Computed values

crystal, space group, case, functional, remark, result
MgZn7Se8, F-43m, "Cr on Mg's site, an ordered alloy", HSE, this method missed its lab check on levels, full width at half maximum of the emission band at 300 K for electron capture at charge +1 0.32 eV
bare Mo(110), -, "band of the rock of CH3 bonded to three Mo (the higher in wavenumber of 2 such; one mode per cell) at the reacting site before the step Me* + H* → CH4 (earlier: CH4 dissociates at a bond to H), 1.1 nm² cell", r²SCAN+rVV10, not checked against measurements, surface-normal component of the infrared intensity per cell 0.0 km/mol
one chlorine atom introduced into the amorphous Ta50C25N25 structure, -, "in one cell, at the highest saddle of the easiest endless path, with nearby atoms Ta 2.34, Ta 2.35, Ta 2.35, N 2.57, Ta 2.57 Å away", r²SCAN, "a learned potential made the glass; no mode is imaginary here, as the unstable one also moves the host", "wavenumber of the lowest of three localised chlorine modes in a rigid host 95 cm-1; ν_2 of Cl (fixed host, ν_1 ≤ ν_2 ≤ ν_3) 354 cm-1; frequency of the highest of three localized Cl vibrations with the host held fixed 475 cm-1"
amorphous In-Ga oxide (In:Ga = 1:2), -, "O atom (neighbours Ga at 1.80 Å (which has 3 O), Ga at 1.85 Å (4 O), In at 2.25 Å (5 O); 5.47 Å from the defect) at an O vacancy holding one H (charge 0; as H on metal; the missing O was bonded to 2 In and 2 Ga; nearest metals Ga at 1.7 Å, Ga at 2.3 Å, In at 2.4 Å, In at 2.6 Å and Ga at 3.6 Å)", HSE06 on r²SCAN geometries, not checked against measurements; a learned potential made the glass; it may ionize in a larger cell; this form is never the stable one in HSE06, isotropic hyperfine interaction constant of the ¹⁷O nucleus -141 MHz; smallest-magnitude principal component of the oxygen-17 hyperfine interaction -122 MHz; principal ¹⁷O HFCC (middle in magnitude) -124 MHz; ¹⁷O hyperfine tensor eigenvalue of greatest magnitude -177 MHz
4H-SiC, P63mc, "B on Si's site next to Be on Si's site, 4H polytype, charge 0, spin 1/2, on the hexagonal site of Si and the hexagonal site of Si, about C1 symmetry, nucleus: Be with 3 C at 1.77 to 1.82 Å, part of the defect, 1.82 Å from the atom with the most spin", r²SCAN on HSE06 geometries, the cell is far too small for this state, ⁹Be isotropic hyperfine interaction constant a 1.36 MHz; axial component b of the beryllium-9 hyperfine tensor (A∥ = A_iso + 2b) -0.51 MHz; beryllium-9 nuclear quadrupole coupling constant (NQCC) 2.04 MHz; integrated spin magnetization in the atom's Voronoi volume 0.014 electrons
the reaction Co(CO)3(NO)* → Co(CO)3* + NO* on Si-terminated CoSi2(111) precovered with 5.4 Co per nm², -, 1.12 nm² cell, RPBE//rev-vdW-DF2, an adsorbed state may be short-lived; it may split as it lands, E_a from the adsorbed reactant 0.54 eV
gaseous MoCl5(thf), -, name: pentachloro(tetrahydrofuran)molybdenum, ωB97M-V//ωB97X-D3(BJ), -, Mo 4d contribution to the orbital occupied by the extra electron at the optimized anion geometry 65 %; Cl 3p contribution to the orbital occupied by the extra electron at the optimized anion geometry 32 %; r.m.s. radius of the attached electron's orbital in the geometry-optimised anion 1.7 Å
bare Cu(100), -, "reaction H2O → OH* + H* (dissociative adsorption), 1.01 nm² cell", transition-state theory on RPBE//r²SCAN+rVV10, r2SCAN+rVV10 missed its lab check on barriers, "log10 r (r in s⁻¹ per free site), from the gas phase at 1 Torr and 100 °C -10.8; log10 r (r in s⁻¹ per free site), from the gas phase at 1 Torr and 200 °C -8.0; log10 r (r in s⁻¹ per free site), from the gas phase at 1 Torr and 300 °C -6.1; log10 r (r in s⁻¹ per free site), from the gas phase at 1 Torr and 400 °C -4.8"